- GaN, tantalum replacing gallium (Ta_{Ga}), spin state with total moment 0 μB for defect charge +2 and 1 μB for defect charge +1: DD-r²SCAN (remark: such barriers missed their lab check, and real ones can be far lower) classical capture barrier from the configuration-coordinate curves (electron capture at charge +2) 0.01 eV, Marcus capture barrier (electron capture at charge +2) 0.01 eV, classical capture barrier from the configuration-coordinate curves (hole capture at charge +1) 2.27 eV, Marcus capture barrier (hole capture at charge +1) 2.29 eV
- the aqueous equilibrium [Si(OH)4] + C6H6O2 ⇌ [Si(C6H5O2)(OH)3] + H2O, ligand, in any protonation state: catecholate: ωB97M-V/SMD//B3LYP-D4 with 12 explicit outer waters (remark: not checked against measurements, and ωB97M-V/SMD's mean absolute error on binding constants is 1.8 log units) log10 of the equilibrium constant at 25 °C -3.4, standard Gibbs energy of reaction at 25 °C 19.4 kJ/mol
- Rh (Fm-3m), B-steps, running along a close-packed direction with triangular microfacets, on the (111) surface, vicinal model: unreconstructed (775), single-height steps, terrace width = 14.6 Å: r²SCAN+rVV10 on rescaled PBEsol geometries (remark: run without spin, though a magnetic state lies lower; such dipoles came out smaller than the few measured ones) step dipole moment per period (positive if it lowers the work function) 0.199 D
- amorphous InGaZnO4, O atom (bonded to 1 In, 1 Ga and 1 Zn; 3.26 Å from the defect) at an O vacancy (charge +2; the missing O was bonded to 2 In and 2 Zn; nearest metals Zn at 2.0 Å, In at 2.2 Å, In at 2.5 Å, Zn at 2.6 Å and Ga at 3.1 Å): r2SCAN (remark: such values missed their lab check; a learned potential made the glass; includes a lasting rearrangement of the glass) quadrupole coupling C_Q of ¹⁷O 5.84 MHz, field-gradient asymmetry η 0.32
- a Si dangling bond (backed by three O) near the interface of SiO2 on Si0.75Ge0.25(001) strained to Si, 3.6 Å into the amorphous SiO2 from interface 2, total charge 0, reaction: Si-H + HF → Si-F + H2: HISS (remark: one path at one site in one model; the products have a lower arrangement; not checked against measurements) reverse barrier 2.77 eV, reaction energy (final less initial state) -0.90 eV
- amorphous In-Ga oxide (In:Ga = 3:1), O atom (bonded to 3 In and 1 Ga; 3.08 Å from the defect) at an O vacancy (charge 0; the missing O was bonded to 1 In and 2 Ga; nearest metals Ga at 1.5 Å, In at 1.9 Å, Ga at 2.4 Å, Ga at 2.7 Å and Ga at 3.5 Å): r2SCAN (remark: such values missed their lab check; a learned potential made the glass) quadrupole coupling C_Q of ¹⁷O 2.68 MHz, field-gradient asymmetry η 0.47
- gas-phase reaction BCpCl2 → BCl2 + Cp: CCSD(T)//PBE0-D3(BJ) (remark: not checked against measurements) bond dissociation enthalpy at 298 K 359.2 kJ/mol
- gaseous AlMeCl2, name: dichloro(methyl)aluminium: ωB97M-V without VV10//ωB97X-D3(BJ) (remark: not checked against measurements) mean static electronic polarizability 9.62 Å³
- reaction WO2(OH)(g) + e⁻ → WO2⁺(g) + OH(g) + 2e⁻: ωB97M-V//ωB97X-D3(BJ) (remark: not checked against measurements) thermochemical threshold energy at 0 K 14.15 eV
- amorphous oxide with a metal composition of In:Ga:Zn = 2:1:2, O atom (bonded to 1 In and 3 Zn; 3.83 Å from the defect) at interstitial H (charge -1; as H on metal; nearest metals In at 1.8 Å, Zn at 1.8 Å, In at 3.0 Å, Zn at 3.1 Å and Zn at 3.2 Å): r2SCAN (remark: not checked against measurements; a learned potential made the glass; usually not the lowest form at this charge; without the cell's charged background, about 0.2 eV higher per unit of positive charge; with the core hole its sign may differ) initial-state O 1s binding-energy shift (relative to its element's mean in the defect-free film) -0.36 eV, initial-state O 1s binding-energy shift (relative to the same atom without the defect) -0.08 eV
- polar orthorhombic HfO2 (Pca21), missing oxygen atom (V_{O}), O site in a shell of 4 Hf, mean radius 2.18 Å, charge states +1 and 0 with net moments of 1 μB and 0 μB respectively, the +1 state being metastable: HSE06 (remark: such values missed their lab check) emission width at 0 K (electron capture at charge +1) 0.47 eV, emission width at 0 K (hole capture at charge 0) 0.48 eV
- amorphous oxide with a metal composition of In:Ga:Zn = 3:1:2, Zn atom (bonded to 4 O; 3.52 Å from the defect) at an O vacancy holding two H (charge +2; as one H on metal and a hydroxyl; the missing O was bonded to 1 In, 1 Ga and 2 Zn; nearest metals Zn at 1.7 Å, Ga at 2.0 Å, Zn at 2.1 Å, In at 3.0 Å and Ga at 3.4 Å): r2SCAN (remark: not checked against measurements; a learned potential made the glass; includes a lasting rearrangement of the glass; without the cell's charged background, about 0.2 eV higher per unit of positive charge; with the core hole its sign may differ) initial-state Zn 1s binding-energy shift (relative to its element's mean in the defect-free film) -0.10 eV, initial-state Zn 1s binding-energy shift (relative to the same atom without the defect) -0.15 eV